Calculated properties

MgRu6P4 (space group P-6m2, no. 187) by r2SCAN -> reflectivity at 450 nm 45 %, reflectivity at 550 nm 53 %, reflectivity at 633 nm 54 %, reflectivity at 650 nm 54 %
Y2InBi (space group Cmcm, no. 63) by r2SCAN+rVV10 -> reflectivity at 450 nm 40 %, reflectivity at 550 nm 44 %, reflectivity at 633 nm 44 %, reflectivity at 650 nm 44 %
TiNbMo4 (space group Cmmm) by r2SCAN -> reflectivity at 450 nm 60 %, reflectivity at 550 nm 58 %, reflectivity at 633 nm 59 %, reflectivity at 650 nm 60 %
CaAg2P2 (space group I4/mmm, no. 139) by r2SCAN -> reflectivity at 450 nm 43 %, reflectivity at 550 nm 43 %, reflectivity at 633 nm 39 %, reflectivity at 650 nm 39 %
WRu2Ir (space group Cmcm, no. 63) by r2SCAN -> reflectivity at 450 nm 62 %, reflectivity at 550 nm 61 %, reflectivity at 633 nm 58 %, reflectivity at 650 nm 58 %
Mg4Cu2Zn (space group R-3m) by r2SCAN -> reflectivity at 450 nm 81 %, reflectivity at 550 nm 80 %, reflectivity at 633 nm 70 %, reflectivity at 650 nm 69 %
Ni7SbP2 (space group I4/mmm, no. 139) by r2SCAN -> reflectivity at 450 nm 45 %, reflectivity at 550 nm 51 %, reflectivity at 633 nm 54 %, reflectivity at 650 nm 54 %
NiGeAs (space group Pmn21, no. 31) by r2SCAN -> reflectivity at 450 nm 57 %, reflectivity at 550 nm 55 %, reflectivity at 633 nm 56 %, reflectivity at 650 nm 56 %